Simulation summary

According to PBEsol ΔSCF on r2SCAN geometries, a Li-for-Ga substitution neighboring a Sn-for-Ga substitution in monoclinic gallium sesquioxide (charge -1, on the Ga site with 6 O at 1.94 to 2.07 Å, atom: Li with 6 O at 1.98 to 2.32 Å, part of the defect) (remark: such values missed their lab check, which had only other elements) has a Li 1s XPS chemical shift vs. Li on the Ga site (q = -2) of 0.41 eV.